## amorphous oxide with a metal composition of In:Ga:Zn = 3:2:1, O atom (bonded to 3 In and 1 Ga; 3.53 Å from the defect) at interstitial H (charge +1; as a hydroxyl; nearest metals Ga at 2.4 Å, Zn at 2.7 Å, In at 2.7 Å, Ga at 2.8 Å and In at 3.2 Å)
DFT-r2SCAN results
remark: not checked against measurements; a learned potential made the glass; without the cell's charged background, about 0.2 eV higher per unit of positive charge; with the core hole its sign may differ
initial-state O 1s binding energy relative to the average for oxygen in the defect-free film: 0.36 eV
initial-state O 1s core-level shift (CLS) from the same atom's binding energy in the pristine structure: 0.34 eV

## amorphous In-Ga oxide (In:Ga = 1:2), O atom (bonded to 3 Ga; 2.37 Å from the defect) at an O vacancy holding one H (charge +1; as H on metal; the missing O was bonded to 3 Ga; nearest metals Ga at 1.9 Å, Ga at 2.3 Å, Ga at 2.7 Å, Ga at 2.9 Å and Ga at 2.9 Å)
DFT-r2SCAN results
remark: not checked against measurements; a learned potential made the glass; without the cell's charged background, about 0.2 eV higher per unit of positive charge; with the core hole its sign may differ
initial-state O 1s binding energy relative to the average for oxygen in the defect-free film: 0.62 eV
initial-state O 1s core-level shift (CLS) from the same atom's binding energy in the pristine structure: 0.38 eV

## amorphous In-Ga oxide (In:Ga = 1:5), O atom (bonded to 3 Ga; 2.71 Å from the defect) at interstitial H (charge +1; as a hydroxyl; nearest metals Ga at 2.3 Å, Ga at 2.5 Å, Ga at 2.6 Å, Ga at 3.0 Å and Ga at 3.2 Å)
DFT-r2SCAN results
remark: not checked against measurements; a learned potential made the glass; without the cell's charged background, about 0.2 eV higher per unit of positive charge; with the core hole its sign may differ
initial-state O 1s binding energy relative to the average for oxygen in the defect-free film: 0.07 eV
initial-state O 1s core-level shift (CLS) from the same atom's binding energy in the pristine structure: 0.15 eV

## amorphous oxide of In and Zn in the atomic ratio 1:3, O atom (bonded to 1 In and 2 Zn; to 1 In and 3 Zn without the defect; 2.77 Å from the defect) at interstitial H (charge -1; as H on metal; nearest metals Zn at 1.6 Å, In at 1.9 Å, Zn at 2.7 Å, Zn at 3.0 Å and Zn at 3.1 Å)
DFT-r2SCAN results
remark: not checked against measurements; a learned potential made the glass; usually not the lowest form at this charge; without the cell's charged background, about 0.2 eV higher per unit of positive charge; with the core hole its sign may differ
initial-state O 1s binding energy relative to the average for oxygen in the defect-free film: -0.43 eV
initial-state O 1s core-level shift (CLS) from the same atom's binding energy in the pristine structure: -0.67 eV

## amorphous oxide of Ga and Zn in the atomic ratio 2:1, O atom (bonded to 1 Ga and 2 Zn; 3.34 Å from the defect) at an O vacancy holding one H (charge -1; as H on metal; the missing O was bonded to 3 Ga; nearest metals Ga at 1.7 Å, Ga at 1.8 Å, Ga at 2.2 Å, Zn at 2.9 Å and Ga at 3.1 Å)
DFT-r2SCAN results
remark: not checked against measurements; a learned potential made the glass; metals trap two of the electrons; without the cell's charged background, about 0.2 eV higher per unit of positive charge; with the core hole its sign may differ
initial-state O 1s binding energy relative to the average for oxygen in the defect-free film: -0.49 eV
initial-state O 1s core-level shift (CLS) from the same atom's binding energy in the pristine structure: -0.10 eV

## amorphous oxide of In and Zn in the atomic ratio 1:2, O atom (bonded to 2 In and 1 Zn; 1.65 Å from the defect) at interstitial H (charge +1; as a hydroxyl; nearest metals Zn at 2.2 Å, Zn at 2.5 Å, In at 2.6 Å, In at 2.6 Å and In at 2.8 Å)
DFT-r2SCAN results
remark: not checked against measurements; a learned potential made the glass; without the cell's charged background, about 0.2 eV higher per unit of positive charge; with the core hole its sign may differ
initial-state O 1s binding energy relative to the average for oxygen in the defect-free film: -0.38 eV
initial-state O 1s core-level shift (CLS) from the same atom's binding energy in the pristine structure: 0.33 eV

## amorphous oxide of In and Zn in the atomic ratio 1:5, O atom (bonded to 1 In and 3 Zn; 3.01 Å from the defect) at an O vacancy (charge 0; the missing O was bonded to 2 In and 2 Zn; nearest metals In at 1.5 Å, Zn at 2.0 Å, In at 2.5 Å, Zn at 2.5 Å and Zn at 3.3 Å)
DFT-r2SCAN results
remark: not checked against measurements; a learned potential made the glass; includes a lasting rearrangement of the glass; with the core hole its sign may differ
initial-state O 1s binding energy relative to the average for oxygen in the defect-free film: 0.58 eV
initial-state O 1s core-level shift (CLS) from the same atom's binding energy in the pristine structure: 0.29 eV

## amorphous oxide with a metal composition of In:Ga:Zn = 3:1:1, O atom (bonded to 3 In; to 3 In and 1 Ga without the defect; 3.36 Å from the defect) at an O vacancy (charge 0; the missing O was bonded to 4 In; nearest metals In at 1.8 Å, In at 2.1 Å, In at 2.4 Å, In at 2.6 Å and In at 3.8 Å)
DFT-r2SCAN results
remark: not checked against measurements; a learned potential made the glass; with the core hole its sign may differ
initial-state O 1s binding energy relative to the average for oxygen in the defect-free film: 0.27 eV
initial-state O 1s core-level shift (CLS) from the same atom's binding energy in the pristine structure: 0.12 eV

## amorphous oxide of In and Zn in the atomic ratio 5:1, O atom (bonded to 3 In; 3.75 Å from the defect) at interstitial H (charge -1; as H on metal; nearest metals In at 1.8 Å, In at 2.1 Å, In at 2.8 Å, In at 3.1 Å and In at 3.2 Å)
DFT-r2SCAN results
remark: not checked against measurements; a learned potential made the glass; usually not the lowest form at this charge; without the cell's charged background, about 0.2 eV higher per unit of positive charge; with the core hole its sign may differ
initial-state O 1s binding energy relative to the average for oxygen in the defect-free film: 0.09 eV
initial-state O 1s core-level shift (CLS) from the same atom's binding energy in the pristine structure: -0.04 eV

## amorphous oxide of In and Zn in the atomic ratio 2:1, O atom (bonded to 1 In and 2 Zn; 3.79 Å from the defect) at interstitial H (charge -1; as H on metal; nearest metals Zn at 1.6 Å, Zn at 1.7 Å, In at 2.9 Å, In at 3.3 Å and Zn at 3.6 Å)
DFT-r2SCAN results
remark: not checked against measurements; a learned potential made the glass; usually not the lowest form at this charge; includes a lasting rearrangement of the glass; without the cell's charged background, about 0.2 eV higher per unit of positive charge; with the core hole its sign may differ
initial-state O 1s binding energy relative to the average for oxygen in the defect-free film: -0.24 eV
initial-state O 1s core-level shift (CLS) from the same atom's binding energy in the pristine structure: -0.09 eV

## amorphous oxide with a metal composition of In:Ga:Zn = 3:1:2, O atom (bonded to 3 In and 1 Zn; 3.53 Å from the defect) at an O vacancy holding one H (charge +1; as H on metal; the missing O was bonded to 3 In and 1 Ga; nearest metals Ga at 1.9 Å, In at 2.2 Å, In at 2.3 Å, In at 2.7 Å and Zn at 3.0 Å)
DFT-r2SCAN results
remark: not checked against measurements; a learned potential made the glass; without the cell's charged background, about 0.2 eV higher per unit of positive charge; with the core hole its sign may differ
initial-state O 1s binding energy relative to the average for oxygen in the defect-free film: 0.25 eV
initial-state O 1s core-level shift (CLS) from the same atom's binding energy in the pristine structure: 0.04 eV

## amorphous oxide with a metal composition of In:Ga:Zn = 5:1:3, O atom (bonded to 3 In and 1 Zn; 2.53 Å from the defect) at an O vacancy (charge 0; the missing O was bonded to 3 In and 1 Zn; nearest metals Zn at 1.7 Å, In at 2.0 Å, In at 2.2 Å, In at 2.8 Å and Zn at 3.0 Å)
DFT-r2SCAN results
remark: not checked against measurements; a learned potential made the glass; it may ionize in a larger cell; with the core hole its sign may differ
initial-state O 1s binding energy relative to the average for oxygen in the defect-free film: 0.47 eV
initial-state O 1s core-level shift (CLS) from the same atom's binding energy in the pristine structure: 0.00 eV

## amorphous oxide with a metal composition of In:Ga:Zn = 2:3:1, O atom (bonded to 1 In and 2 Ga; 2.59 Å from the defect) at an O vacancy holding two H (charge +2; as one H on metal and a hydroxyl; the missing O was bonded to 1 In and 2 Ga; nearest metals Ga at 1.8 Å, In at 2.2 Å, Ga at 2.5 Å, Ga at 3.4 Å and Ga at 3.8 Å)
DFT-r2SCAN results
remark: not checked against measurements; a learned potential made the glass; without the cell's charged background, about 0.2 eV higher per unit of positive charge; with the core hole its sign may differ
initial-state O 1s binding energy relative to the average for oxygen in the defect-free film: -0.14 eV
initial-state O 1s core-level shift (CLS) from the same atom's binding energy in the pristine structure: 0.12 eV

## non-crystalline In2O3, O atom (bonded to 4 In; 2.91 Å from the defect) at interstitial H (charge -1; as a hydroxyl; nearest metals In at 2.6 Å, In at 2.7 Å, In at 2.7 Å, In at 2.9 Å and In at 2.9 Å)
DFT-r2SCAN results
remark: not checked against measurements; a learned potential made the glass; metals trap two of the electrons, and in HSE06 such forms are almost never as stable as charge +1; includes a lasting rearrangement of the glass; without the cell's charged background, about 0.2 eV higher per unit of positive charge; with the core hole its sign may differ
initial-state O 1s binding energy relative to the average for oxygen in the defect-free film: -0.02 eV
initial-state O 1s core-level shift (CLS) from the same atom's binding energy in the pristine structure: -0.32 eV

## InGaZnO4 (amorphous, quench rate = 3 K/ps), O atom (bonded to 3 In and 1 Ga; 3.32 Å from the defect) at interstitial H (charge +1; as a hydroxyl; nearest metals Zn at 2.3 Å, Zn at 2.4 Å, Zn at 2.5 Å, Ga at 2.6 Å and In at 2.9 Å)
DFT-r2SCAN results
remark: not checked against measurements; a learned potential made the glass; includes a lasting rearrangement of the glass; without the cell's charged background, about 0.2 eV higher per unit of positive charge; with the core hole its sign may differ
initial-state O 1s binding energy relative to the average for oxygen in the defect-free film: 0.08 eV
initial-state O 1s core-level shift (CLS) from the same atom's binding energy in the pristine structure: 0.03 eV

## amorphous oxide of In and Ga in the atomic ratio 2:1, O atom (of a hydroxyl; neighbours In at 2.23 Å (which has 6 O), In at 2.26 Å (5 O); H at 0.971 Å; 0.97 Å from the defect) at interstitial H (charge +1; as a hydroxyl; nearest metals In at 2.6 Å, In at 2.6 Å, In at 2.8 Å, Ga at 2.8 Å and Ga at 3.0 Å)
DFT-r2SCAN results
remark: not checked against measurements; a learned potential made the glass; without the cell's charged background, about 0.2 eV higher per unit of positive charge; with the core hole its sign may differ
initial-state O 1s binding energy relative to the average for oxygen in the defect-free film: 0.60 eV
initial-state O 1s core-level shift (CLS) from the same atom's binding energy in the pristine structure: 1.34 eV

## amorphous oxide of In and Ga in the atomic ratio 1:1, O atom (bonded to 2 In and 2 Ga; 2.67 Å from the defect) at an O vacancy holding two H (charge 0; as two H on metals; the missing O was bonded to 3 Ga; nearest metals Ga at 1.6 Å, Ga at 2.1 Å, Ga at 2.4 Å, In at 3.3 Å and Ga at 3.4 Å)
DFT-r2SCAN results
remark: not checked against measurements; a learned potential made the glass; includes a lasting rearrangement of the glass; with the core hole its sign may differ
initial-state O 1s binding energy relative to the average for oxygen in the defect-free film: 0.38 eV
initial-state O 1s core-level shift (CLS) from the same atom's binding energy in the pristine structure: 0.19 eV

## amorphous In-Ga-Zn oxide (In:Ga:Zn = 2:1:1), O atom (bonded to 3 In; to 4 In without the defect; 2.36 Å from the defect) at an O vacancy holding one H (charge +1; as H on metal; the missing O was bonded to 3 In; nearest metals In at 1.9 Å, In at 2.1 Å, In at 2.3 Å, In at 3.1 Å and Ga at 3.3 Å)
DFT-r2SCAN results
remark: not checked against measurements; a learned potential made the glass; without the cell's charged background, about 0.2 eV higher per unit of positive charge; with the core hole its sign may differ
initial-state O 1s binding energy relative to the average for oxygen in the defect-free film: 0.26 eV
initial-state O 1s core-level shift (CLS) from the same atom's binding energy in the pristine structure: -0.04 eV

## amorphous oxide of Ga and Zn in the atomic ratio 1:1, O atom (bonded to 2 Ga and 1 Zn; 3.04 Å from the defect) at interstitial H (charge -1; as H on metal; nearest metals Zn at 1.7 Å, Zn at 1.7 Å, Zn at 3.2 Å, Ga at 3.3 Å and Ga at 3.3 Å)
DFT-r2SCAN results
remark: not checked against measurements; a learned potential made the glass; usually not the lowest form at this charge; without the cell's charged background, about 0.2 eV higher per unit of positive charge; with the core hole its sign may differ
initial-state O 1s binding energy relative to the average for oxygen in the defect-free film: 0.19 eV
initial-state O 1s core-level shift (CLS) from the same atom's binding energy in the pristine structure: -0.01 eV

## amorphous oxide with a metal composition of In:Ga:Zn = 10:1:1, O atom (bonded to 4 In; 2.97 Å from the defect) at an O vacancy holding one H (charge +1; as H on metal; the missing O was bonded to 4 In; nearest metals In at 2.1 Å, In at 2.1 Å, In at 2.5 Å, In at 2.9 Å and Zn at 3.7 Å)
DFT-r2SCAN results
remark: not checked against measurements; a learned potential made the glass; without the cell's charged background, about 0.2 eV higher per unit of positive charge; with the core hole its sign may differ
initial-state O 1s binding energy relative to the average for oxygen in the defect-free film: 0.01 eV
initial-state O 1s core-level shift (CLS) from the same atom's binding energy in the pristine structure: 0.07 eV

## amorphous oxide with a metal composition of In:Ga:Zn = 1:1:2, O atom (bonded to 1 Ga and 3 Zn; 2.45 Å from the defect) at an O vacancy holding one H (charge +1; as H on metal; the missing O was bonded to 1 Ga and 3 Zn; nearest metals Zn at 1.8 Å, Zn at 1.8 Å, Zn at 2.2 Å, Ga at 2.7 Å and Zn at 3.3 Å)
DFT-r2SCAN results
remark: not checked against measurements; a learned potential made the glass; without the cell's charged background, about 0.2 eV higher per unit of positive charge; with the core hole its sign may differ
initial-state O 1s binding energy relative to the average for oxygen in the defect-free film: 0.23 eV
initial-state O 1s core-level shift (CLS) from the same atom's binding energy in the pristine structure: 0.42 eV

## amorphous oxide with a metal composition of In:Ga:Zn = 1:3:6, O atom (of a hydroxyl; neighbours Ga at 1.93 Å (which has 4 O), Zn at 2.09 Å (4 O); H at 0.971 Å; 0.97 Å from the defect) at interstitial H (charge +1; as a hydroxyl; nearest metals Ga at 2.5 Å, Zn at 2.6 Å, In at 3.0 Å, Zn at 3.0 Å and Zn at 3.1 Å)
DFT-r2SCAN results
remark: not checked against measurements; a learned potential made the glass; without the cell's charged background, about 0.2 eV higher per unit of positive charge; with the core hole its sign may differ
initial-state O 1s binding energy relative to the average for oxygen in the defect-free film: 1.41 eV
initial-state O 1s core-level shift (CLS) from the same atom's binding energy in the pristine structure: 1.72 eV

## amorphous oxide with a metal composition of In:Ga:Zn = 2:1:2, O atom (bonded to 3 In and 1 Ga; 3.13 Å from the defect) at an O vacancy (charge +2; the missing O was bonded to 2 In and 1 Ga; nearest metals Ga at 2.0 Å, In at 2.2 Å, In at 2.5 Å, Ga at 3.3 Å and Zn at 3.6 Å)
DFT-r2SCAN results
remark: not checked against measurements; a learned potential made the glass; includes a lasting rearrangement of the glass; without the cell's charged background, about 0.2 eV higher per unit of positive charge; with the core hole its sign may differ
initial-state O 1s binding energy relative to the average for oxygen in the defect-free film: 0.35 eV
initial-state O 1s core-level shift (CLS) from the same atom's binding energy in the pristine structure: 0.30 eV

## amorphous oxide with a metal composition of In:Ga:Zn = 2:1:3, O atom (bonded to 4 Zn; 3.18 Å from the defect) at an O vacancy holding one H (charge -1; as H on metal; the missing O was bonded to 2 In and 1 Ga; nearest metals In at 1.9 Å, Ga at 1.9 Å, In at 2.4 Å, Zn at 2.6 Å and Zn at 3.3 Å)
DFT-r2SCAN results
remark: not checked against measurements; a learned potential made the glass; it may ionize in a larger cell; metals trap two of the electrons, and in HSE06 such forms are almost never as stable as charge +1; without the cell's charged background, about 0.2 eV higher per unit of positive charge; with the core hole its sign may differ
initial-state O 1s binding energy relative to the average for oxygen in the defect-free film: 0.14 eV
initial-state O 1s core-level shift (CLS) from the same atom's binding energy in the pristine structure: 0.07 eV